According to DFT (r2SCAN), B in an interstitial position in cobalt nickel silicide Co7NiSi16 (Fm-3m) (remark: with one Co atom pushed out of its site, with the framework broken) has a binding energy of one added B atom of -1.69 eV.
At the DFT (r2SCAN) level, B in an interstitial position in copper germanide Cu7Ge (Fm-3m) (remark: sensitive to the k-mesh) shows a binding energy of one added B atom of -2.00 eV.